First-principles data

crystal	symmetry	system	method	remark	result
ordered CdS0.25Se0.5Te0.25	R3m	-	optB88-vdW	doubtful: it includes the strain energy of another functional's geometry	formation energy -0.56 eV per atom
CaAl2Se4	I422	-	optB88-vdW	-	formation energy -1.34 eV per atom
Ba4N2HI	R-3m	-	AM05	-	calculated band gap 1.24 eV
AlVO4 (aluminum orthovanadate)	Cmcm	-	PET-OMAD-S (machine-learned potential)	-	bulk modulus 110 GPa
Ga3BN2P2	P-4m2	on the lattice of Al3BN2P2	PBEsol	without LO-TO splitting	highest zone-center phonon frequency 735 cm⁻¹
ordered SnS1.5Se0.5	Pmn21	-	HSE06+D3(BJ)	-	formation energy -0.57 eV per atom
Hg6S5Se	P31m	-	r²SCAN	without LO-TO splitting	highest zone-center phonon frequency 276 cm⁻¹
TaRh2B4	Immm	-	PBEsol+DMFT	-	largest lasting moment of a d shell in the paramagnet 0.042 μB; largest instantaneous moment of a d shell 1.259 μB; mass enhancement of the quasiparticles 1.053
Be4MgS2Se3	R3m	-	PET-OMAD-S+D3(BJ) (machine-learned potential)	-	elastic constant C11 81.46 GPa; elastic constant C12 102.0 GPa; elastic constant C13 42.47 GPa; elastic constant C33 162.1 GPa; elastic constant C44 -598.7 GPa
TiPbF6	Fm-3m	+3% uniaxial strain along [001]	r²SCAN	-	static dielectric constant 19.4
β′-molybdic oxide	P21/c	-	r²SCAN	-	lowest optical phonon at the zone centre (negative if imaginary) 40.81 cm⁻¹
ScCoFeGe2	I-4m2	-1.5% biaxial strain in the (001) plane	PBEsol	-	volume 14.2 Å³ per atom
BiLiSr	I41md	-	r²SCAN	-	lowest optical phonon at the zone centre (negative if imaginary) 49.44 cm⁻¹
H2BiSbS4	Cm	-	rVV10	-	mean electron effective mass 0.37 electron masses
ordered In0.5Ga0.25Al0.25Sb0.25As0.75	P1	-	r2SCAN+SOC	doubtful: it includes the strain energy of another functional's geometry	formation energy -0.39 eV per atom
Cu5Ir	R32	-	HSE06	doubtful: it includes the strain energy of another functional's geometry	formation energy 0.10 eV per atom
ThLi2GeSe2S2	P2/m	-	PET-MAD-S 1.6 (machine-learned potential)	-	volume 22.2 Å³ per atom
B4P3Sb	P3m1	-0.5% uniaxial strain along [1-100]	r²SCAN	without LO-TO splitting	highest zone-center phonon frequency 802 cm⁻¹
Sr2AgAuCu2Si4	C222	-	r²SCAN	-	density of states within about 0.2 eV of the Fermi level 0.296 states/eV per atom
CuIr2Hf	I4/mmm	-	r²SCAN	-	formation energy -0.54 eV per atom
Ca2AgGa	Fm-3m	-	LDA	-	volume 22.7 Å³ per atom
NbAsO5	P4/n	-	PBEsol	doubtful: two programs disagree under PBEsol	mean lattice thermal conductivity at 300 K 8.216 W/(m K); lattice thermal conductivity across the c axis at 300 K 9.500 W/(m K); mean lattice thermal conductivity at 300 K with a single isotope of each element 8.223 W/(m K)
ordered Cd0.25Zn0.75Se0.75Te0.25	Pmm2	-1.2% uniaxial strain along [010]	PET-OMat-S (machine-learned potential)	-	volume 26.5 Å³ per atom
RuRb4O4	C2/m	-	PBEsol	-	formation energy -1.23 eV per atom